| Crystal | Space group | Case | Method | Cell volume per atom [Å3/atom] |
|---|---|---|---|---|
| rhombohedral ordered PbS₀.₇₅Se₀.₂₅ | R-3m | (0001) biaxial strain, ε = -2% | DFT-PBEsol | 25.8 |
| trigonal gallium aluminum nitride Ga₅AlN₆ | P3m1 | (0001) biaxial strain, ε = -1.5% | PET-OMat-S+D3(BJ) (machine-learned potential) | 11.1 |